Calculated properties

Task: estimate the r2SCAN meta-GGA result for the (100) surface of HfPdCu (I4mm) (8.4 Å film).
Answer: calculated bandgap energy 0.00 eV

Q: What does HSE06 hybrid DFT give for the (110) surface plane of CrCo5Ga4 intermetallic (P4/mmm) (4.0 Å slab)?
A: The calculated bandgap energy is 0.00 eV.